Computed values

1. Ti<sub>6</sub>CN<sub>5</sub> in Cmmm: WC density of states within about 0.4 eV of the Fermi level 0.385 states/eV per atom
2. AlB2-type titanium diboride in P6/mmm, W at the Ti position (W<sub>Ti</sub>), 1 of 8 replaced: DFT (PBEsol) density of states within about 0.4 eV of the Fermi level 0.202 states/eV per atom
3. hcp aluminum, (10-10) facet, 4.9-Å-thick slab: WC density of states within about 0.4 eV of the Fermi level 0.480 states/eV per atom
4. BiInAuNi<sub>2</sub> in P3m1, neutral Bi antisite on the Ni site (Bi<sub>Ni</sub>) (next to 3 Au, 3 Bi, 2 In and 3 Ni), 30-atom supercell: DFT (PBEsol) density of states within about 0.4 eV of the Fermi level 0.460 states/eV per atom
5. WVN<sub>2</sub> in Pmm2, Ti at the vanadium position (Ti<sub>V</sub>), 1 of 8 replaced: r2SCAN meta-GGA density of states within about 0.4 eV of the Fermi level 0.412 states/eV per atom
6. Al<sub>7</sub>Cu in C2/m, In at the Al position (In<sub>Al</sub>) (site 1 of 4), 1 of 21 replaced: r2SCAN meta-GGA density of states within about 0.4 eV of the Fermi level 0.349 states/eV per atom
7. Ni<sub>3</sub>CoSi<sub>8</sub> in C2/m, neutral Ni vacancy (V<sub>Ni</sub>) (site 1 of 2), 36-atom supercell: DFT (PBE) density of states within about 0.4 eV of the Fermi level 0.265 states/eV per atom
8. tungsten mononitride in P6<sub>3</sub>/mmc: DFT (PBEsol) density of states within about 0.4 eV of the Fermi level 0.357 states/eV per atom